Simulation summary

crystal; symmetry; system; functional; remark; result; observed
InAl2GaP3Sb; Pm, monoclinic; -; PBEsol; doubtful: the gap is so narrow that the bands may be inverted; hole effective mass (harmonic mean over directions) 0.186 mₑ; -
CuGa2PSeS; C222_1, orthorhombic; -; PBEsol; -; "hole effective mass (harmonic mean over directions) 0.194 mₑ; arithmetic mean of the Voigt and Reuss shear moduli 38.72 GPa; VRH Young's modulus 100.1 GPa; frequency of the highest optical mode at Γ in the computed cell 365.4 cm⁻¹; energy of mixing ΔE_mix (reference states: CuGa2PSe2 and CuGa2PS2, both in space group I-4m2) -0.659 meV/atom; Hill-averaged Poisson ratio 0.293"; -
MgPb4S4Se; C2/m, monoclinic; -; r²SCAN+SOC; -; hole effective mass (harmonic mean over directions) 0.202 mₑ; -
Ag2HgSI2; Cmc21; -; r²SCAN; doubtful: two programs disagree under PBEsol; hole effective mass (harmonic mean over directions) 1.921 mₑ; -
In7GaSe8; Cm; -; r²SCAN+D3(BJ)-ATM; -; hole effective mass (harmonic mean over directions) 0.239 mₑ; -
Mg2CdHgSe4; P3m1; -; r²SCAN; -; hole effective mass (harmonic mean over directions) 0.287 mₑ; -
In6Al2PtO8; Fm-3m, cubic; -; HISS+SOC; doubtful; hole effective mass (harmonic mean over directions) 1.556 mₑ; -
BeAg2SnS4; I-42m, tetragonal; -; mBEEF; -; hole effective mass (harmonic mean over directions) 0.450 mₑ; -
YWN3; C2/m, monoclinic; -; MS-PBEl; doubtful; hole effective mass (harmonic mean over directions) 1.360 mₑ; -
CuAl2AsSe2; I-4m2, tetragonal; -; rev-vdW-DF2; -; hole effective mass (harmonic mean over directions) 0.329 mₑ; -
BaPbCr2O8; I-4; -; r²SCAN; -; "hole effective mass (harmonic mean over directions) 1.799 mₑ; energy of mixing ΔE_mix (reference states: BaCrO4 and PbCrO4, both in space group I41/a) 8.550 meV/atom"; -
BaPb3Ca4Te8; I4/mmm; -; WC; doubtful; hole effective mass (harmonic mean over directions) 0.161 mₑ; -
TaV3Se10; Pm, monoclinic; -; r²SCAN+D3(BJ); -; "hole effective mass (harmonic mean over directions) 0.760 mₑ; energy of mixing ΔE_mix (reference states: V2Se5 and Ta2Se5, both in space group Pmmn) 4.370 meV/atom"; -
thallium thiogallate; I222, orthorhombic; -; r²SCAN; -; hole effective mass (harmonic mean over directions) 0.618 mₑ; -
In4AlP5; I-4m2, tetragonal; -; MGGAC; -; hole effective mass (harmonic mean over directions) 0.295 mₑ; -
LiSr4Bi3O12; Im-3m, cubic; -; mBJ; -; hole effective mass (harmonic mean over directions) 1.300 mₑ; -
Cs2K2CdAs2; R-3m; -; PBEsol; -; "hole effective mass (harmonic mean over directions) 1.222 mₑ; arithmetic mean of the Voigt and Reuss shear moduli 5.86 GPa; VRH Young's modulus 15.46 GPa; single-crystal elastic constant C11 22.89 GPa; single-crystal elastic constant C12 8.29 GPa; single-crystal elastic constant C13 8.63 GPa"; -
H2P2ZrO6; P-3; -; r²SCAN+D3(BJ); doubtful; hole effective mass (harmonic mean over directions) 3.108 mₑ; -
Ba4SnS5; I4/m, tetragonal; -; SCAN; -; "hole effective mass (harmonic mean over directions) 0.571 mₑ; median optical transition energy 4.776 eV"; -
BaCuAs; P2_13, cubic; -; r²SCAN; -; hole effective mass (harmonic mean over directions) 0.857 mₑ; -
InGaSe2; Pmma, orthorhombic; -; r²SCAN+D4; -; hole effective mass (harmonic mean over directions) 0.306 mₑ; -
Mg3Te2Se; Immm; -; HSE06; -; "hole effective mass (harmonic mean over directions) 0.468 mₑ; arithmetic mean of the Voigt and Reuss shear moduli 36.13 GPa; VRH Young's modulus 88.76 GPa; energy of mixing ΔE_mix (reference states: MgSe and MgTe, both in space group Fm-3m) 23.35 meV/atom; Hill-averaged Poisson ratio 0.228; polycrystalline longitudinal elastic wave velocity v_l 4.693 km/s"; -
Bi2PoSe2; R3m, rhombohedral; 2D form, 2-layer-thick film; TASK; -; hole effective mass (harmonic mean over directions) 0.788 mₑ; -
Fr4Mg2Se3S; Cm, monoclinic; -; r²SCAN; -; "hole effective mass (harmonic mean over directions) 1.452 mₑ; energy of mixing ΔE_mix (reference states: Fr2MgS2 and Fr2MgSe2, both in space group Ibam) 1.099 meV/atom"; -
InGaSTe; R3m; -; TM; -; hole effective mass (harmonic mean over directions) 0.305 mₑ; -
InAlS2; Ima2, orthorhombic; -; LDA; -; hole effective mass (harmonic mean over directions) 0.629 mₑ; -
Zr2N2O; I4/mmm; -; r²SCAN+D3(BJ)-ATM+SOC; doubtful; hole effective mass (harmonic mean over directions) 0.753 mₑ; -
zinc-blende CdTe; F-43m; -; GLLB-SC; -; hole effective mass (harmonic mean over directions) 0.193 mₑ; hole mass 0.63 m_e
GaAl2P2Sb; Cm, monoclinic; -; HSE06; doubtful; hole effective mass (harmonic mean over directions) 0.387 mₑ; -
Cu4C4N4SeS3; R3m, rhombohedral; -; PBEsol; -; "hole effective mass (harmonic mean over directions) 0.590 mₑ; energy of mixing ΔE_mix (reference states: CuCNS and CuCNSe, both in space group R3m) 1.160 meV/atom"; -
SrAl2Ge2O8; P-3, trigonal; -; r²SCAN+D3(BJ)-ATM; doubtful; hole effective mass (harmonic mean over directions) 5.816 mₑ; -
barium metaniobate; Pbam, orthorhombic; -; PBEsol; doubtful; hole effective mass (harmonic mean over directions) 1.800 mₑ; -